low quartz (SiO2), Se substitutional on O, μ_tot(q = +2) = 2 μB, μ_tot(q = +1) = 1 μB, q = +2 in a metastable atomic configuration
functional: HISS
remark: one vibration describes it poorly; such values missed their lab check
HR factor, q = +2, starting at the q = +1 geometry: 45
energy of the effective phonon mode at charge +2, 1D configuration coordinate for the +2/+1 transition: 53 meV
HR factor, q = +1, starting at the q = +2 geometry: 44
energy of the effective phonon mode at charge +1, 1D configuration coordinate for the +2/+1 transition: 34 meV

β-Si3N4 (space group P63/m), Fe interstitial, μ_tot(q = -1) = 3 μB, μ_tot(q = -2) = 2 μB, q = -1 in a metastable atomic configuration
functional: HISS
remark: a lower electronic state was found; one vibration describes it poorly; such values missed their lab check
HR factor, q = -1, starting at the q = -2 geometry: 67
energy of the effective phonon mode at charge -1, 1D configuration coordinate for the -1/-2 transition: 20 meV
HR factor, q = -2, starting at the q = -1 geometry: 40
energy of the effective phonon mode at charge -2, 1D configuration coordinate for the -1/-2 transition: 25 meV